Crystal	Symmetry	Case	Functional	Remark	Magnetic moment [Bohr magnetons per atom]	lab value
PtSn2V2S10	P-3m1	-	r2SCAN+D3(BJ)	-	0.13	-
NiPt	Amm2	-	TASK	-	0.65	NiPt (disordered, Fm-3m): saturation moment per atom = 0.25 μB (disordered, vibrating sample magnetometer)
double perovskite Ba2CuOsO6	-	-4.5% biaxial strain in the (001) plane	r2SCAN meta-GGA	-	0.16	-
Fe3Zn	Fm-3m	-	GGA-PBEsol	-	1.69	-
Ba2ScVO6	Fm-3m, #225	-	r2SCAN meta-GGA	-	0.00	-
ZrTa2Fe3	P4/mmm, #123	+2.4% biaxial strain in the (001) plane, other dimensions held	AM05	-	0.32	-
FeCuC5N6O	I4mm, #107	+0.8% biaxial strain in the (110) plane	MS1	-	0.07	-
BaSrCaFeSe6	P4_2/mmc, #131	-	HSE06 hybrid DFT	-	0.21	-
HfFePd6	P4/mmm, #123	-	vdW-DF-cx	-	0.54	-
TiMnPtIn	F-43m, #216	-	HSE06 hybrid DFT	doubtful	0.82	-
TiV3SSe7	Pm, #6	-	HSE06+D3(BJ)	-	0.25	-
C12H12Br2Cl2CuN2	P-1, #2	+3% biaxial strain in the (001) plane	N12-SX	-	0.03	-
MnFe	P-6m2, #187	P-6m2 order with 64% unlike pairs	EV93	-	3.11	-
FePt4PdP	P4/mmm	-	GGA-PBEsol	-	0.00	-
Ba2TbSbO6	Fm-3m, #225	-	r2SCAN meta-GGA	-	0.60	-
Ni10HgAu	C2/m, #12	-	HSE06 hybrid DFT	doubtful: the cells may be in different spin or electronic states, so their differences needn't come from the stated change	0.72	-
LaNd2SnO	P4/mmm, #123	-1% biaxial strain in the (001) plane	HISS	doubtful: the cells may be in different spin or electronic states, so their differences needn't come from the stated change	1.37	-
Ni2Ti3Cu3Al2	Pm, #6	-	r2SCAN meta-GGA	-	0.17	-
Mo2Re2S3Te5	P3m1	at 2 GPa	r2SCAN+rVV10	-	0.10	-
LaMn2SiN	Cmcm	-0.75% uniaxial strain along [100]	GGA-PBEsol	-	0.00	-
Co5Al	P-62m, #189	+1% biaxial strain in the (0001) plane	DFT-LDA	-	1.04	-
hexagonal Gd2O3	P-3m1	+0.8% biaxial strain in the (11-20) plane	GGA-PBEsol	-	2.80	-
Zr5Mn4Ru	P4/mmm, #123	on the lattice of Nb5Mn4Ru	mBEEF	doubtful	0.11	-
HfTiZr4Ga4	P4/m, #83	-	r2SCAN+SOC	-	0.36	-